Calculated properties

B3LYP-D4/C-PCM with 12 explicit outer waters run on [Hf(HPO4)(H2PO4)(OH)3(H2O)]2− in water, octahedral, singlet, ligand bound by 2 phosphoryl O, protonated at phosphoryl O ×3; ligand, in any protonation state: phosphate finished: avg. d(Hf–O_phosphoryl) = 2.141 Å, average Hf–O(hydroxide) bond length = 2.047 Å, mean hafnium–oxygen distance for inner-sphere water ligands = 2.331 Å, hydrogen-bond number N_HB (donor: solute, acceptor: outer waters) = 3, n_HB accepted from outer-shell waters = 11